DFT results

Formula; System; Theory; Remark; Result
isolated neutral Mn–Hg atom pair; lowest state found, E(AB) − E(A) − E(B); scalar-relativistic LDA; not checked against measurements; "interatomic potential energy U(r) at r = 0.3 Å 10948.0 eV; interatomic potential energy U(r) at r = 0.35 Å 7249.8 eV; interatomic potential energy U(r) at r = 0.4 Å 4926.0 eV; interatomic potential energy U(r) at r = 0.45 Å 3465.8 eV; interatomic potential energy U(r) at r = 0.5 Å 2507.0 eV; interatomic potential energy U(r) at r = 0.6 Å 1362.3 eV"
isolated neutral Be–Cr atom pair; lowest state found, E(AB) − E(A) − E(B); scalar-relativistic LDA; not checked against measurements; interatomic potential energy U(r) at r = 2.2 Å -1.170 eV
isolated neutral F–Cd atom pair; lowest state found, E(AB) − E(A) − E(B); scalar-relativistic LDA; not checked against measurements; "interatomic potential energy U(r) at r = 0.2 Å 8056.0 eV; interatomic potential energy U(r) at r = 0.25 Å 4963.3 eV; interatomic potential energy U(r) at r = 0.3 Å 3241.1 eV; interatomic potential energy U(r) at r = 0.35 Å 2234.9 eV; interatomic potential energy U(r) at r = 0.4 Å 1606.3 eV; interatomic potential energy U(r) at r = 0.45 Å 1173.3 eV"
an isolated pair of neutral P and S atoms; lowest electronic state found, relative to the separate atoms; scalar-relativistic r²SCAN; not checked against measurements; "interatomic potential energy U(r) at r = 0.9 Å 100.6 eV; interatomic potential energy U(r) at r = 1 Å 66.70 eV; interatomic potential energy U(r) at r = 1.1 Å 42.06 eV; interatomic potential energy U(r) at r = 1.2 Å 24.64 eV; interatomic potential energy U(r) at r = 1.3 Å 12.92 eV; interatomic potential energy U(r) at r = 1.4 Å 5.354 eV"
an isolated pair of neutral Ne and W atoms; lowest electronic state found, relative to the separate atoms; scalar-relativistic r²SCAN; not checked against measurements; "interatomic potential energy U(r) at r = 0.6 Å 586.8 eV; interatomic potential energy U(r) at r = 0.7 Å 330.9 eV"
isolated neutral Nb–Tl atom pair; lowest state found, E(AB) − E(A) − E(B); scalar-relativistic MP2; "not checked against measurements; lacks spin-orbit coupling, which matters here"; "interatomic potential energy U(r) at r = 1.1 Å 181.7 eV; interatomic potential energy U(r) at r = 1.2 Å 120.1 eV; interatomic potential energy U(r) at r = 1.3 Å 80.55 eV; interatomic potential energy U(r) at r = 1.4 Å 54.21 eV; interatomic potential energy U(r) at r = 1.5 Å 36.52 eV; interatomic potential energy U(r) at r = 1.6 Å 24.52 eV"
isolated neutral Kr–Ru atom pair; lowest state found, E(AB) − E(A) − E(B); scalar-relativistic ωB97M-V; not checked against measurements; "interatomic potential energy U(r) at r = 0.8 Å 478.0 eV; interatomic potential energy U(r) at r = 0.9 Å 301.5 eV; interatomic potential energy U(r) at r = 1 Å 190.0 eV; interatomic potential energy U(r) at r = 1.1 Å 121.1 eV; interatomic potential energy U(r) at r = 1.2 Å 77.74 eV; interatomic potential energy U(r) at r = 1.3 Å 50.62 eV"
an isolated pair of neutral Ne and Pb atoms; lowest electronic state found, relative to the separate atoms; scalar-relativistic ωB97M-V; "not checked against measurements; lacks spin-orbit coupling, which matters here"; "interatomic potential energy U(r) at r = 1.5 Å 12.22 eV; interatomic potential energy U(r) at r = 1.6 Å 8.041 eV; interatomic potential energy U(r) at r = 1.8 Å 3.527 eV; interatomic potential energy U(r) at r = 2 Å 1.548 eV; interatomic potential energy U(r) at r = 2.2 Å 0.661 eV; interatomic potential energy U(r) at r = 2.4 Å 0.264 eV"
isolated neutral Au–Pb atom pair; lowest state found, E(AB) − E(A) − E(B); scalar-relativistic CCSD(T); "not checked against measurements; lacks spin-orbit coupling, which matters here"; "interatomic potential energy U(r) at r = 1.2 Å 169.8 eV; interatomic potential energy U(r) at r = 1.3 Å 111.0 eV; interatomic potential energy U(r) at r = 1.4 Å 71.80 eV; interatomic potential energy U(r) at r = 1.5 Å 46.20 eV; interatomic potential energy U(r) at r = 1.6 Å 28.88 eV; interatomic potential energy U(r) at r = 1.8 Å 10.08 eV"
an isolated pair of neutral Al and Xe atoms; lowest electronic state found, relative to the separate atoms; scalar-relativistic ωB97M-V; not checked against measurements; "interatomic potential energy U(r) at r = 2 Å 4.908 eV; interatomic potential energy U(r) at r = 2.2 Å 2.591 eV; interatomic potential energy U(r) at r = 2.4 Å 1.374 eV; interatomic potential energy U(r) at r = 2.6 Å 0.713 eV; interatomic potential energy U(r) at r = 2.8 Å 0.348 eV; interatomic potential energy U(r) at r = 3 Å 0.147 eV"
isolated neutral N–Fe atom pair; lowest state found, E(AB) − E(A) − E(B); scalar-relativistic PBE0; not checked against measurements; "interatomic potential energy U(r) at r = 0.9 Å 28.31 eV; interatomic potential energy U(r) at r = 1 Å 14.51 eV; interatomic potential energy U(r) at r = 1.1 Å 6.574 eV; interatomic potential energy U(r) at r = 1.2 Å 2.114 eV; interatomic potential energy U(r) at r = 1.3 Å -0.258 eV; interatomic potential energy U(r) at r = 1.4 Å -1.610 eV"
isolated neutral N–O atom pair; lowest state found, E(AB) − E(A) − E(B); scalar-relativistic MP2; not checked against measurements; "interatomic potential energy U(r) at r = 0.25 Å 865.8 eV; interatomic potential energy U(r) at r = 0.3 Å 600.3 eV; interatomic potential energy U(r) at r = 0.35 Å 428.9 eV; interatomic potential energy U(r) at r = 0.4 Å 303.8 eV; interatomic potential energy U(r) at r = 0.45 Å 212.9 eV; interatomic potential energy U(r) at r = 0.5 Å 147.6 eV"
isolated neutral Li–Te atom pair; lowest state found, E(AB) − E(A) − E(B); scalar-relativistic ωB97M-V; not checked against measurements; "interatomic potential energy U(r) at r = 1.4 Å 7.389 eV; interatomic potential energy U(r) at r = 1.5 Å 4.563 eV; interatomic potential energy U(r) at r = 1.6 Å 2.499 eV; interatomic potential energy U(r) at r = 1.8 Å -0.054 eV; interatomic potential energy U(r) at r = 2 Å -1.635 eV"
an isolated pair of neutral C and Ir atoms; lowest electronic state found, relative to the separate atoms; scalar-relativistic CCSD(T); not checked against measurements; "interatomic potential energy U(r) at r = 0.5 Å 705.1 eV; interatomic potential energy U(r) at r = 0.6 Å 392.1 eV; interatomic potential energy U(r) at r = 0.7 Å 220.7 eV"
isolated neutral V–Ta atom pair; lowest state found, E(AB) − E(A) − E(B); scalar-relativistic LDA; not checked against measurements; "interatomic potential energy U(r) at r = 0.3 Å 9336.8 eV; interatomic potential energy U(r) at r = 0.35 Å 6212.7 eV; interatomic potential energy U(r) at r = 0.4 Å 4224.2 eV; interatomic potential energy U(r) at r = 0.45 Å 2934.2 eV; interatomic potential energy U(r) at r = 0.5 Å 2090.8 eV; interatomic potential energy U(r) at r = 0.6 Å 1129.3 eV"
isolated neutral Sc–As atom pair; lowest state found, E(AB) − E(A) − E(B); scalar-relativistic ωB97M-V; not checked against measurements; "interatomic potential energy U(r) at r = 0.6 Å 678.0 eV; interatomic potential energy U(r) at r = 0.7 Å 410.2 eV; interatomic potential energy U(r) at r = 0.8 Å 262.7 eV; interatomic potential energy U(r) at r = 0.9 Å 171.1 eV; interatomic potential energy U(r) at r = 1 Å 111.2 eV; interatomic potential energy U(r) at r = 1.1 Å 72.23 eV"
an isolated pair of neutral H and Mn atoms; lowest electronic state found, relative to the separate atoms; scalar-relativistic r²SCAN; not checked against measurements; "interatomic potential energy U(r) at r = 0.6 Å 35.58 eV; interatomic potential energy U(r) at r = 0.7 Å 20.53 eV; interatomic potential energy U(r) at r = 0.8 Å 11.88 eV; interatomic potential energy U(r) at r = 0.9 Å 6.577 eV; interatomic potential energy U(r) at r = 1 Å 3.214 eV; interatomic potential energy U(r) at r = 1.1 Å 1.070 eV"
isolated neutral Ar–Ca atom pair; lowest state found, E(AB) − E(A) − E(B); scalar-relativistic ωB97M-V; not checked against measurements; "interatomic potential energy U(r) at r = 1.8 Å 6.493 eV; interatomic potential energy U(r) at r = 2 Å 3.263 eV; interatomic potential energy U(r) at r = 2.2 Å 1.701 eV; interatomic potential energy U(r) at r = 2.4 Å 0.955 eV; interatomic potential energy U(r) at r = 2.6 Å 0.588 eV; interatomic potential energy U(r) at r = 2.8 Å 0.387 eV"
isolated neutral Rh–Re atom pair; lowest state found, E(AB) − E(A) − E(B); scalar-relativistic ωB97M-V; "not checked against measurements; lacks spin-orbit coupling, which matters here"; "interatomic potential energy U(r) at r = 1.1 Å 140.7 eV; interatomic potential energy U(r) at r = 1.2 Å 84.42 eV; interatomic potential energy U(r) at r = 1.3 Å 49.80 eV; interatomic potential energy U(r) at r = 1.4 Å 28.61 eV; interatomic potential energy U(r) at r = 1.5 Å 15.80 eV; interatomic potential energy U(r) at r = 1.6 Å 8.193 eV"
isolated neutral Tc–I atom pair; lowest state found, E(AB) − E(A) − E(B); scalar-relativistic MP2; "not checked against measurements; less sure, as one determinant describes the pair poorly"; interatomic potential energy U(r) at r = 2.4 Å -2.437 eV
an isolated pair of neutral N and Rb atoms; lowest electronic state found, relative to the separate atoms; scalar-relativistic PBE0; not checked against measurements; "interatomic potential energy U(r) at r = 0.15 Å 8685.2 eV; interatomic potential energy U(r) at r = 0.2 Å 5033.2 eV; interatomic potential energy U(r) at r = 0.25 Å 3257.8 eV; interatomic potential energy U(r) at r = 0.3 Å 2184.5 eV; interatomic potential energy U(r) at r = 0.35 Å 1496.2 eV; interatomic potential energy U(r) at r = 0.4 Å 1053.9 eV"
isolated neutral Cl–Ag atom pair; lowest state found, E(AB) − E(A) − E(B); scalar-relativistic ωB97M-V; not checked against measurements; "interatomic potential energy U(r) at r = 0.25 Å 8487.4 eV; interatomic potential energy U(r) at r = 0.3 Å 5654.9 eV; interatomic potential energy U(r) at r = 0.35 Å 3901.4 eV; interatomic potential energy U(r) at r = 0.4 Å 2722.1 eV; interatomic potential energy U(r) at r = 0.45 Å 1956.6 eV; interatomic potential energy U(r) at r = 0.5 Å 1445.0 eV"
isolated neutral B–Zn atom pair; lowest state found, E(AB) − E(A) − E(B); scalar-relativistic MP2; not checked against measurements; "interatomic potential energy U(r) at r = 0.8 Å 61.93 eV; interatomic potential energy U(r) at r = 0.9 Å 39.19 eV; interatomic potential energy U(r) at r = 1 Å 25.48 eV; interatomic potential energy U(r) at r = 1.1 Å 16.67 eV; interatomic potential energy U(r) at r = 1.2 Å 10.83 eV; interatomic potential energy U(r) at r = 1.3 Å 6.914 eV"
isolated neutral Ga–Ru atom pair; lowest state found, E(AB) − E(A) − E(B); scalar-relativistic ωB97M-V; not checked against measurements; "interatomic potential energy U(r) at r = 0.7 Å 612.1 eV; interatomic potential energy U(r) at r = 0.8 Å 365.4 eV; interatomic potential energy U(r) at r = 0.9 Å 227.1 eV; interatomic potential energy U(r) at r = 1 Å 143.3 eV; interatomic potential energy U(r) at r = 1.1 Å 90.73 eV; interatomic potential energy U(r) at r = 1.2 Å 57.58 eV"